DFT results

Compound; Symmetry; Case; Functional; Result
AgCuCdSnS4; I-4; temperature: 300; Boltzmann equation in r2SCAN; "average κL (r2SCAN, 300 K) 2.08 W/(m·K); smallest principal value of the lattice thermal conductivity tensor at 300 K from the Boltzmann transport equation with r²SCAN 1.90 W/(m·K); κph anisotropy ratio (max/min, 300 K, r2SCAN-BTE) 1.14; mean relative spectral width of the phonon modes at 300 K from Boltzmann transport theory at the r²SCAN level 2.63 %; relative coherence contribution to the lattice thermal conductivity at 300 K (BTE, r2SCAN) 5.28 %"
ScBC; P63/mmc; -; DFT (r2SCAN); "calculated density 4.20 g/cm^3; decomposition energy ΔEd (compound minus competing phases) 45 meV per atom; cohesive energy 6.60 eV/atom; electronic density of states at the Fermi level N(EF) 0.12 per eV per atom"